Formula & Symmetry & System & Functional & Remark & Electron effective mass [m_e] \\
\hline
Na₂Mg₂AsSb & P4mm, tetragonal & - & r²SCAN & - & 0.22 \\
AuCuInGaSe₄ & I4̄, tetragonal & - & HSE & - & 0.06 \\
Ca₂CdZnSe₂S₂ & C2, monoclinic & - & HSE & - & 0.24 \\
Mg₃CdO₄ & P4/nmm, tetragonal & - & r²SCAN & - & 0.34 \\
GeC₂N₂S₂ & P1̄, triclinic & - & rVV10 & - & 1.14 \\
Ga₄AlP₅ & I4̄, tetragonal & - & LDA & doubtful & 0.34 \\
PbSn₂ZnSe₃S & Cm, monoclinic & - & HSE & - & 0.38 \\
LaTeF & P6̄m2, hexagonal & - & LDA & - & 0.17 \\
Ga₃Al₄As₇ & I4̄m2, tetragonal & - & HSE & - & 0.12 \\
Zn₂SnSiSbAs₃ & P1, triclinic & - & HSE & - & 0.07 \\
Li₂InGaSe₄ & I4̄2m, tetragonal & - & rMS-RPBEl & - & 0.19 \\
Na₄CaSb₂ & R3̄m, rhombohedral & - & HSE & - & 0.12 \\
Al₃As₂P & Imm2, orthorhombic & - & GGA-PBEsol & doubtful & 0.31 \\
Cd₂HgSeTe₂ & C2, monoclinic & - & GGA-PBEsol & doubtful & 0.26 \\
PbHg₂ZnTe₄ & Pmm2, orthorhombic & - & PBEsol+D3 & - & 0.18 \\
LiCdPTe₄ & I4̄, tetragonal & - & optB88-vdW & - & 0.78 \\
Ba2Ga4Se3STe4 & Pm & - & PBEsol+D3(BJ) & - & 0.36 \\
YInP₂O₈ & I4̄m2, tetragonal & - & TASK & - & 0.61 \\
CsKCd₂OSe₂ & Cm, monoclinic & - & r²SCAN+D3(BJ) & - & 0.24 \\
Na₂ZnSiTe₄ & I4̄, tetragonal & - & SCAN+rVV10 & - & 1.19 \\
Ca₃Nb₂O₈ & C2/m, monoclinic & - & GGA-PBEsol & - & 0.60 \\
LaBiAl₂O₆ & I4mm, tetragonal & - & GGA-PBEsol & - & 0.32 \\
RbNa₂TeF & P4/mmm, tetragonal & - & HLE17 & - & 0.32 \\
BeZn₂S₃ & Imm2, orthorhombic & - & vdW-DF3-opt2 & - & 0.22 \\
TiMnRhSi & F-43m & - & r²SCAN & - & 0.56 \\
Li₂CaCl₂Br₂ & Cmmm, orthorhombic & - & GGA-PBEsol & - & 0.64 \\
Bi₂ScO₄F & C2/m, monoclinic & - & r²SCAN & - & 0.43 \\
Sr₂CaMgO₄ & I4̄m2, tetragonal & - & r²SCAN+D3(BJ) & - & 0.44 \\
Ba₃In₂As₃P & C2, monoclinic & - & r²SCAN & - & 0.21 \\
BaPb₃S₄ & Cmmm, orthorhombic & - & EV93 & doubtful & 0.23 \\
AgCuCo₂O₄ & P6̄m2, hexagonal & - & GGA-PBEsol & - & 0.57 \\
SrZn2P2 & P-3m1 & at 6 GPa & vdW-DF-C09 & - & 0.32 \\